Calculated properties

r2SCAN predicts that an O vacancy with 2 N in place of 2 O beside it near the interface of Al2O3 on cation-terminated In0.5Ga0.5As(001) (depth 0.1 Å in In0.5Ga0.5As from interface 1, upper cation-terminated In0.5Ga0.5As(001)/Al2O3 interface) (remark: one site in one model; not checked against measurements) has a passivation reaction energy (negative = exothermic) with N2 and O2 molecules as reservoirs, E_F at mid-gap of In0.5Ga0.5As of 8.48 eV.
RPBE//rev-vdW-DF2 predicts that the step MoBr4* + Si* → MoBr3* + SiBr* on Si-terminated Mo3Si(110) at a pre-existing Si coverage of 17.7 per nm² (slab area 1.35 × 10⁻¹⁴ cm² per cell) (remark: the surface itself rearranges; the barrier may be too high, as the path starts above the reactants' lowest state; the search may have missed a lower arrangement of the layer; a lower path, on which other bonds change too, may exist; the barrier may be too low, as DFT didn't follow the whole path; DFT didn't follow the whole path) has an E_a relative to separately adsorbed reactants of 1.36 eV.
r2SCAN+rVV10 predicts that the reaction Nb-O + CH3OH → Nb-OCH3 + H-O of one molecule with one Nb-O bond in amorphous Nb2O5 (at one 3.39 Å bond picked for a low transition state, with the attacked Nb bonded to 5 O, and the leaving O to 2 Nb at angles of 113° and 134° to the bond) (remark: a learned potential made the glass; other bonds change too; counted from a lower form of the glass) has a zero-point energy correction to the pre-reaction complex energy (relative to the free gas and the empty glass) of 0.08 eV.
r2SCAN predicts that interstitial Sn in NbC (Fm-3m) (remark: not checked against measurements; it pushes an atom of C off its site) has a Sn defect formation energy (reference: elemental bulk Sn) of 11.35 eV.
rev-vdW-DF2 predicts that the band of the Si-H stretch of SiH bonded to three Rh (one mode per cell) at the reacting site before the step SiH3* → SiH2* + H* (earlier: SiH4 dissociates at its bond to H) on clean Rh(111) (computational cell 1.0 nm² in area) (remark: not checked against measurements; two H had left the Si atom beforehand, which the equation doesn't show) has a surface-normal component of the infrared intensity per cell of 35 km/mol.
PBE0-D3(BJ)//ωB97X-D3(BJ) predicts that gaseous AsH(NEt2)2 (name: bis(diethylamino)arsine) (remark: not checked against measurements; the ion is at best metastable) has an EA_ad of -0.45 eV and a first VDE of the corresponding monoanion of 0.87 eV.
r2SCAN predicts that the Ge dangling bond backed by Ge_2O, with added OH, in the interface region of GeO2 on a Ge(001) substrate (0.8 Å on the germanium side of interface no. 1) (remark: one site in one model; shallow levels aren't counted; a lower structure may be missing; the passivant also bonds to other atoms; its depth differs with its charge) has a single stable charge state over the full range of E_F in the Ge gap of 0.00 e.
RPBE//rev-vdW-DF2 gives the reaction TiF4* + SiH3* → TiF3* + SiH3F* on Si/Ti-terminated C54-TiSi2(131) (axes a < b < c) an E_a relative to separately adsorbed reactants of 1.14 eV.
r2SCAN gives GaSb (F-43m, #216) (uniaxial strain ⊥ (111), zero transverse strain) a length of the most stretched Ga–Sb bond at 15% tensile strain of 3.039 angstrom and a length of the most stretched Ga–Sb bond at 18% tensile strain of 3.169 angstrom.
DD-PBE0 on HSE06 geometries gives potassium substituting for zinc in ZnO (charge 0, spin 1/2, about Cs symmetry, nucleus: Zn with 4 O at 1.94 to 2.07 Å, 2.07 Å from the atom with the most spin) a ⁶⁷Zn electric quadrupole coupling e²qQ/h of 27.3 MHz and a Voronoi atomic spin population ρ of 0.005 electrons.
rev-vdW-DF2 predicts that the band of the O-H stretch of hydrogen-bonded OH bonded to two Al and Hf (the higher in wavenumber of 2 such; one mode per cell) at the reacting site after the step O-H* + Hf(OMe)4 → O-Hf(OMe)3* + MeOH on α-Al2O3(0001) (hydroxylated, bridging OH: 15.3 nm⁻²) (computational cell 1.4 nm² in area) (remark: not checked against measurements; the product may have lower forms) has a surface-normal component of the infrared intensity per cell of 2.0 km/mol.
PBEsol on r2SCAN geometries predicts that antimony substituting for copper in CuAl2 (I4/mcm, #140) (element-rich limits at μ_i = μ_i(pure element) or where a vacancy formation energy reaches zero, other compounds neglected) (remark: not checked against measurements) has a dissolution energy of Sb from bulk Sb (Cu-rich) of 2.23 eV and a dissolution energy of Sb from bulk Sb (Al-rich) of 1.71 eV.
r2SCAN+rVV10 predicts that GaMe3 adsorbed on Si(100)-(2×1), with one Br on each dimer atom (coverage 0.85 × 10¹⁴ cm⁻², molecular state) (remark: at best metastable, as a reacted form is lower in r2SCAN+rVV10) has an adsorbate charge state from Bader charge analysis (net charge, electron gain negative) of -0.02 e and a VL shift upon adsorption of 0.11 eV.
HSE06 predicts that the phosphorus-carbon pair (P_Si–C_O) in α-quartz SiO2 (P3221, #154) (ground-state structure at each charge state q) (remark: the supercell may bias an open shell's anisotropy; not checked against measurements) has a formation energy change ΔE_form of the defect in charge state 0 for a -1.5% hydrostatic change in cell volume of 0 meV, a formation energy change ΔE_form of the defect in charge state 0 for a +1.5% hydrostatic change in cell volume of 2 meV, a change in defect formation energy at -2% biaxial strain in the (001) plane for charge state 0 of 4 meV, a change in defect formation energy at +2% biaxial strain in the (001) plane for charge state 0 of 3 meV, an E_form(ε = -1%) − E_form(ε = 0), uniaxial σ ∥ [100], q = 0, lowest-energy orientation of -24 meV and an E_form(ε = +1%) − E_form(ε = 0), uniaxial σ ∥ [100], q = 0, lowest-energy orientation of -17 meV.
optB88-vdW//rev-vdW-DF2 gives MoO2(acac)2 adsorbed on Mo(321) precovered with 16.2 B per nm² (1.67 nm² cell, acac: acetylacetonate) (remark: the same calculation in rev-vdW-DF2 missed its lab check on clean surfaces; an adsorbed state may be short-lived; the clean surface was searched harder than the layer; it binds differently on the clean surface) a ΔΔE_ads vs. clean surface (positive = weaker binding) of 2.63 eV.
harmonic transition-state theory on r2SCAN+rVV10//rev-vdW-DF2 gives the reaction HfI4* + SiCl3* → HfI3* + SiCl3I* on Si-terminated HfSi(210) (axes b < c < a) (remark: the same calculation in rev-vdW-DF2 missed its lab check on barriers; close to its periodic image, so may depend on the cell's size; the barrier may be too low, as DFT didn't follow the whole path; a much lower path may exist) a log₁₀(k_1/s⁻¹), forward step, per site with θ = 1 for each adsorbed reactant, T = 200 °C of -6.7, a log₁₀(k_1/s⁻¹), forward step, per site with θ = 1 for each adsorbed reactant, T = 300 °C of -3.4 and a log₁₀(k_1/s⁻¹), forward step, per site with θ = 1 for each adsorbed reactant, T = 400 °C of -1.0.
r2SCAN-D4//ωB97X-D3(BJ) predicts that an intermediate of the gas-phase protolysis Pt(MeCp)(CH3)3 + HBr → Pt(MeCp)(CH3)2Br + CH4 (singlet state, with the old Pt-C and the new H-C as its only reacting bonds) (remark: not checked against measurements) has an enthalpy relative to the separated reactants at 298 K of 79.1 kJ/mol.
HSE06 predicts that nickel substituting for germanium in argutite (GeO2) (charge -2, spin 1, about D2h symmetry, nucleus: Ge with 6 O at 1.81 to 1.93 Å, 2.84 Å from the atom with the most spin, mean of 2 alike) (remark: the isotropic part lacks core polarization) has a ⁷³Ge Fermi contact hyperfine interaction of 2.31 MHz and a ⁷³Ge dipolar hyperfine constant T (A∥ = a_iso + 2T) of -0.08 MHz.
r2SCAN+rVV10 gives the etch step CH3Cl(g) → CH3 (on 3 Ni) + Cl (on 3 Ni) (CH3Cl breaking its C-Cl bond) on clean Ni(111) (periodic surface cell, 0.83 nm² in area) (remark: not checked against measurements) a reactant adsorption energy before reaction (negative means binding) of -0.59 eV and a reaction energy from the separated reactants to the product of -2.39 eV.
ωB97M-V/SMD//B3LYP-D4 with no outer waters predicts that the aqueous conversion of [Pb(C6H4O7)(H2O)]²⁻ (distorted seesaw, singlet, ligand bound by 1 alcohol O and 2 carboxyl O) to [Pb(C6H5O7)(OH)(H2O)]²⁻ (square pyramidal, singlet, ligand bound by 1 alcohol OH and 2 carboxyl O, protonated at coordinated alcohol O) (balanced by liquid water; ligand, in any protonation state: citrate) (remark: not checked against measurements) has a standard Gibbs energy change (ΔG°, 25 °C) of 22.4 kJ/mol.
r2SCAN gives the 48 Zn atoms in amorphous oxide with a metal composition of In:Ga:Zn = 1:1:4 (quenched structure 6, no defects) (remark: not checked against measurements; a learned potential made the glass) a mean initial-state ΔE_B(Zn 1s) for the 43 sites with Zn–O coordination number 4 (zero at the mean of all Zn sites) of 0.01 eV and a mean initial-state ΔE_B(Zn 1s) for the 5 sites with Zn–O coordination number 5 (zero at the mean of all Zn sites) of -0.11 eV.
HSE06 on r2SCAN+rVV10 geometries gives a NaCl-type MgO–ZnO superlattice with (111) orientation (sublayers of 1 and 1 cation planes, respectively, stress-free R-3m structure) (remark: not checked against measurements) a theoretical band gap of 4.54 eV.
DD-PBE0 on HSE06 geometries predicts that cobalt substituting for titanium in anatase TiO2 (charge +1, spin 1, about Cs symmetry, nucleus: Ti with 6 O at 1.93 to 1.97 Å, 3.72 Å from the atom with the most spin) (remark: hardly checked against measurements for such a metal; a lower, rearranged state exists) has a ⁴⁷Ti isotropic hyperfine coupling constant of -0.95 MHz and a ⁴⁷Ti anisotropic hyperfine coupling b (A∥ = a + 2b) of -0.23 MHz.
optB88-vdW//rev-vdW-DF2 gives the surface reaction Ir(CH2CHCH2)(CO)3_ads → Ir(CH2CHCH)(CO)3_ads + H_ads on Ir(211) with 5.5 × 10¹⁴ cm⁻² of preadsorbed H (slab area 1.82 × 10⁻¹⁴ cm² per cell) (remark: the same calculation in rev-vdW-DF2 missed its lab check on clean surfaces' barriers; it binds differently on the clean surface) a ΔE_TS relative to the clean surface (gas-phase reference for both) of 0.69 eV.